First-principles data

Calculations on the loss of one O atom from adsorbed HCHO to the Rh(111) surface, leaving CH2* and O*, at a chlorine precoverage of 6.0 atoms per nm² (simulation cell of 1.01 nm² in the surface plane) with RPBE//rev-vdW-DF2 yield an activation barrier from the adsorbed reactant of 1.51 eV, a reverse activation barrier from the separately adsorbed products of 1.15 eV, an energy of the transition state relative to the gas-phase reactant of 1.53 eV and an energy of the transition state less that on the clean surface, both relative to the gas of 0.75 eV.